- wz-AlN with Zr and compensating vacancies on 6.25% and 2.08% of the cation lattice sites, respectively, (0001) film at +3% biaxial strain, one quasi-random Al44Zr3N48 cell: r2SCAN+rVV10 Bader charge of Zr (average) 2.33 e
- Sr-substituted m-phase Hf0.5Zr0.5O2 (P21/c) with a Sr cation fraction of 6.25% and a compensating O-vacancy fraction of 3.12%, clamped to the polar phase's (001) plane at -2% biaxial strain, in its own lowest orientation, one quasi-random Hf15Zr15Sr2O62 cell: r2SCAN+rVV10 Bader charge of Zr (average) 2.67 e